Computed values

Crystal & Case & Method & Remark & Activation barrier from the separately adsorbed reactants [eV] \\
\hline
the reaction CH2C(O)CHC(CH2)O* + O* → CH2C(O)CHC(CH)O* + OH* on Ru(0001) & - & optB88-vdW//rev-vdW-DF2 & the same calculation in rev-vdW-DF2 missed its lab check & 2.03 \\
reaction tmm* + O* → CH2C(CH)CH2* + OH* on Mo(111) & tmm: trimethylenemethane & optB88-vdW//rev-vdW-DF2 & the same calculation in rev-vdW-DF2 missed its lab check & 1.26 \\
the reaction Ir(CH2CHCHCH2)* + O* → Ir(CH2CHCCH2)* + OH* on Ir(111) & - & rev-vdW-DF2 & this method missed its lab check & 1.69 \\
the reaction CHCHCHCHCHCH* + O* → CHCHCHCHCHC* + OH* on Rh(111) & - & RPBE//rev-vdW-DF2 & - & 1.49 \\